At the r2SCAN meta-GGA level, TlMg3 in I4/mmm, no. 139 shows a net moment of 0.00 μB/atom.